DFT results

According to ωB97M-V//ωB97X-D3(BJ), the gas-phase dissociative electron attachment e⁻ + SH(OMe) → SH + OCH3⁻ (remark: not checked against measurements) has a reaction threshold energy from thermochemistry at 0 K of 1.07 eV. At the ωB97M-V//ωB97X-D3(BJ) level, gaseous SiMe(OSiH3) (name: methyl(siloxo)silicon) shows an energy change of the cation on relaxation from the neutral geometry of -0.53 eV and an energy of the optimised anion relative to the vertically formed anion of -0.20 eV. At the hybrid DFT (HSE06) level, Ta<sub>i</sub> in zinc-blende ZnSe (each chemical potential set to the energy per atom of the pure element) (remark: a lower state may be missing; a hybrid suits this metal reservoir poorly; not checked against measurements) shows a defect formation energy at mid-gap of 3.50 eV, a most stable charge state with the Fermi level at midgap of 2 e, a charge-state +3 formation energy (E<sub>F</sub> at the VB maximum) of 0.68 eV, a charge-state +2 formation energy (E<sub>F</sub> at the VB maximum) of 1.08 eV and a charge-state +1 formation energy (E<sub>F</sub> at the VB maximum) of 3.12 eV. According to transition-state theory on r2SCAN+rVV10, a single Ru adatom on a 1-ML pseudomorphic Ag overlayer on W(110) (remark: not checked against measurements; the clean slab's structure differs between functionals; the added element's arrangement is assumed; the prefactor is assumed, and may be tenfold off) has an exchange rate per path with a surface atom at 25 °C of 0.088 s⁻¹, an exchange rate per path with a surface atom at 100 °C of 44 s⁻¹, an exchange rate per path with a surface atom at 250 °C of 51000 s⁻¹ and an exchange rate per path with a surface atom at 400 °C of 2.6e+06 s⁻¹. According to DFT (r2SCAN), an O atom (bonded to 2 In, 1 Ga and 1 Zn; 3.97 Å from the defect) at interstitial H (charge -1; as a hydroxyl; nearest metals Ga at 2.5 Å, Zn at 2.5 Å, Ga at 2.9 Å, Zn at 2.9 Å and Zn at 3.2 Å) in low-density amorphous InGaZnO<sub>4</sub> (4.75 g/cm³) (remark: such values missed their lab check; a learned potential made the glass; metals trap two of the electrons, and in HSE06 such forms are almost never as stable as charge +1; includes a lasting rearrangement of the glass) has a NQCC C_Q for ¹⁷O of 3.79 MHz and a quadrupolar asymmetry parameter η<sub>Q</sub> of 0.05. At the hybrid DFT (HSE06) level, Mn on Si's site in 4H-SiC in P63mc (on the 2a site with 4 C neighbours at a mean 1.88 Å) (remark: this method missed its lab check) shows a maximum stable charge state of 1 e and a minimum stable charge state of -2 e. According to HSE06 on r2SCAN+rVV10 geometries, tetragonal (P42/nmc) Hf0.5Zr0.5O2 with Co on 6.25% of the cation sites and compensating vacancies on 3.12% of the O sites (stress-free, one quasi-random Hf15Zr15Co2O62 cell) (remark: the same calculation in r2SCAN+rVV10 missed its lab check) has a relative energy with respect to the ferroelectric Pca2_1 phase of 5.2 meV per formula unit. According to r2SCAN on HSE06 geometries, P<sub>Si</sub> in sinoite (disilicon dinitride oxide) (charge 0, spin 1/2, about C1 symmetry, nucleus: Si with 1 O at 1.65 Å and 3 N at 1.72 to 1.73 Å, 3.02 Å from the atom with the most spin) (remark: this charge is never the stable one) has a net unpaired spin inside the atomic Voronoi polyhedron of 0.004 electrons. At the RPBE//r2SCAN+rVV10 level, the etch step (*O)(*Si)(*SiH)SiF + HF(g) → (*O)(*Si)SiF2 + *SiH2 (HF breaking the Si-Si dimer bond; O inserted in one of its back bonds) on H-terminated Si(100)-(2×1), one H per dimer atom (cell area 1.18 nm²) (remark: r2SCAN+rVV10 missed its lab check on barriers) shows an intrinsic activation energy (relative to the adsorbed reactant) of 1.46 eV, a ΔE<sub>TS</sub> (relative to the separated reactants) of 1.40 eV and an energy barrier for the back reaction of 2.72 eV. According to DFT (LDA), a 0°-aligned MoS<sub>2</sub> bilayer undergoing interlayer slip from AbA-BcB to AbA-CaC stacking (under a normal load of 1 GPa, stacking sequence read from the bottom, uppercase = anion) (remark: not checked against measurements) has a single-layer 2D elastic constant C<sub>11</sub> of 146.7 N/m and a single-layer 2D elastic constant C<sub>12</sub> of 33.5 N/m. According to HSE06 ΔSCF on r2SCAN+rVV10 geometries, an O atom (bonded to O and Si of the surface; accepting an H bond from O) of adsorbed atomic O on α-cristobalite SiO<sub>2</sub>(101) surface with 2.4 OSi(CH3)3 and 2.4 OH groups per nm² (0.61 nm⁻² coverage) (remark: not checked against measurements; one of several forms of this termination; at best metastable, as a reacted form is lower; a bond of the surface opens; less sure, as electrons probably drifted into a level that the hole pulls down) has an O 1s binding energy shift relative to O bonded to 2 H in gas-phase H<sub>2</sub>O of -1.40 eV. At the harmonic transition-state theory on RPBE//rev-vdW-DF2 level, the elementary step CH<sub>2</sub>CHC* → CHCHC* + H* on the Ru/Si-terminated (110) surface of RuSi in the CsCl structure type shows a log10 of the forward rate coefficient in s⁻¹ at 200 °C of -0.9, a log10 of the forward rate coefficient in s⁻¹ at 300 °C of 1.6, a log10 of the forward rate coefficient in s⁻¹ at 400 °C of 3.3 and a log10 of the reverse rate coefficient in s⁻¹ per surface site at 300 °C, for unit coverages of the reacting species of 3.9.